Calculated properties

rVV10 predicts that C18H14N2O2Se2 in P21/c has a lowest ω_opt(Γ) (< 0 if imaginary) of 25.94 cm⁻¹. PET-MAD-S 1.6+D3(BJ) (machine-learned potential) gives C6H4F4Br2As2 in P-1 a lowest ω_opt(Γ) (< 0 if imaginary) of 28.38 cm⁻¹. EAM (force field) gives monoclinic Co2Cu5Ni5 in C2/m a lowest ω_opt(Γ) (< 0 if imaginary) of 142.7 cm⁻¹. PBEsol predicts that monoclinic PdAgF4 in C2/m has a lowest ω_opt(Γ) (< 0 if imaginary) of 42.08 cm⁻¹.